First-principles data

compound  space group  system  theory  result
Hf2Au  -  (001) slab, ca. 12 Å thick, outermost hafnium exchanged for zirconium  DFT (PBEsol)  DOS within ~0.2 eV of EF 1.133 states/eV per atom
NiAl2 (0 1 0)  P21/m  5.6-Å-thick slab  DFT (PBE)  DOS within ~0.2 eV of EF 0.594 states/eV per atom
TiTaW2  Cmm2  -  r2SCAN meta-GGA  DOS within ~0.2 eV of EF 1.034 states/eV per atom; average band velocity magnitude at EF 3.846 10⁵ m/s
GaSbP6  R3m  -  r2SCAN meta-GGA  DOS within ~0.2 eV of EF 0.178 states/eV per atom